Calculated properties

Within r²SCAN ΔSCF on r²SCAN+rVV10 geometries, a surface Al atom (bonded to 5 O, and to N of the adsorbate; 1.9 Å below the adsorbate-free surface's top heavy atom) beside intact adsorbed NH3 on a-Al2O3 functionalized with OH at 7.2 groups/nm² (coverage = 0.90/nm2) (remark: one small patch, and a learned potential made the glass; the surface is metastable, as it has a lower form) is found to have an Al 2p3/2 binding energy shift relative to the substrate peak of 0.65 eV, an Al 2p3/2 core-level shift excluding final-state screening, relative to the same line of the substrate of 0.47 eV and a core-hole screening contribution to the Al 2p3/2 BE shift relative to the substrate signal of 0.18 eV.